Crystal  Method  Remark  Result
glassy 22In₂O₃–41.5SnO₂–36.6SiO₂ (mol%)  r2SCAN+rVV10  a learned potential made the glass  harmonic cV at 100 K 0.178 J/g·K; harmonic cV at 150 K 0.262 J/g·K; harmonic cV at 200 K 0.329 J/g·K; harmonic cV at 250 K 0.381 J/g·K; harmonic cV at room temperature 0.421 J/g·K; harmonic cV at 400 K 0.476 J/g·K
amorphous Si68Al32 oxide  r2SCAN+rVV10  a learned potential made the glass  harmonic cV at 100 K 0.265 J/g·K; harmonic cV at 150 K 0.420 J/g·K; harmonic cV at 200 K 0.551 J/g·K; harmonic cV at 250 K 0.661 J/g·K; harmonic cV at room temperature 0.752 J/g·K; harmonic cV at 400 K 0.890 J/g·K
glassy 60.1SnO₂–25.2Ga₂O₃–14.7In₂O₃ (mol%)  r2SCAN+rVV10  a learned potential made the glass  harmonic cV at 500 K 0.473 J/g·K; harmonic cV at 600 K 0.489 J/g·K
amorphous C42H29Si29 at 2.321 g/cm³  r2SCAN+rVV10  a learned potential made the glass  harmonic cV at 100 K 0.178 J/g·K; harmonic cV at 150 K 0.355 J/g·K; harmonic cV at 200 K 0.532 J/g·K; harmonic cV at 250 K 0.699 J/g·K; harmonic cV at room temperature 0.845 J/g·K; harmonic cV at 400 K 1.07 J/g·K
glassy 43.9Ga₂O₃–41.7SnO₂–14.4HfO₂ (mol%)  r2SCAN+rVV10  a learned potential made the glass  harmonic cV at 100 K 0.167 J/g·K; harmonic cV at 150 K 0.253 J/g·K; harmonic cV at 200 K 0.321 J/g·K; harmonic cV at 250 K 0.373 J/g·K; harmonic cV at room temperature 0.411 J/g·K; harmonic cV at 400 K 0.460 J/g·K
glassy 71.7TiO₂–21.4ZrO₂–7Ta₂O₅ (mol%)  r2SCAN+rVV10  a learned potential made the glass  harmonic cV at 100 K 0.191 J/g·K; harmonic cV at 150 K 0.307 J/g·K; harmonic cV at 200 K 0.400 J/g·K; harmonic cV at 250 K 0.470 J/g·K; harmonic cV at room temperature 0.522 J/g·K; harmonic cV at 400 K 0.589 J/g·K
glassy 34.2La₂O₃–65.8TiO₂ (mol%)  r2SCAN+rVV10  a learned potential made the glass  harmonic cV at 100 K 0.193 J/g·K; harmonic cV at 150 K 0.284 J/g·K; harmonic cV at 200 K 0.352 J/g·K; harmonic cV at 250 K 0.402 J/g·K; harmonic cV at room temperature 0.437 J/g·K; harmonic cV at 400 K 0.481 J/g·K
amorphous In92Si8 oxide  r2SCAN+rVV10  a learned potential made the glass  harmonic cV at 100 K 0.170 J/g·K; harmonic cV at 150 K 0.244 J/g·K; harmonic cV at 200 K 0.301 J/g·K; harmonic cV at 250 K 0.342 J/g·K; harmonic cV at room temperature 0.372 J/g·K; harmonic cV at 400 K 0.410 J/g·K
glassy Al₀.₈₆La₀.₀₈Y₀.₀₆O₀.₉₁₃N₀.₃₉₁  r2SCAN+rVV10  a learned potential made the glass  harmonic cV at 100 K 0.198 J/g·K; harmonic cV at 150 K 0.337 J/g·K; harmonic cV at 200 K 0.458 J/g·K; harmonic cV at 250 K 0.558 J/g·K; harmonic cV at room temperature 0.636 J/g·K; harmonic cV at 400 K 0.744 J/g·K
glassy Sb₂₀Ge₁₅Se₆₅  r2SCAN+rVV10  a learned potential made the glass  harmonic cV at 500 K 0.283 J/g·K; harmonic cV at 600 K 0.285 J/g·K
amorphous Zn80W20 oxide  r2SCAN+rVV10  a learned potential made the glass  harmonic cV at 500 K 0.483 J/g·K; harmonic cV at 600 K 0.498 J/g·K
glassy 79ZrO₂–21SiO₂ (mol%)  r2SCAN+rVV10  a learned potential made the glass  harmonic cV at 500 K 0.593 J/g·K; harmonic cV at 600 K 0.616 J/g·K